Simulation summary

- Zr5Re24 [I-43m]: r2SCAN absorption cross section per particle volume (C$_{abs}$/V) for a small sphere immersed in water, 400 to 700 nm 7.8 μm²/μm³, absorption cross section per particle volume (C$_{abs}$/V) for a small sphere immersed in water, 700 to 1350 nm 2.9 μm²/μm³